Task: estimate the HSE result for Sr3Nb2O8 (R-3m).
Answer: calculated E_gap 5.84 eV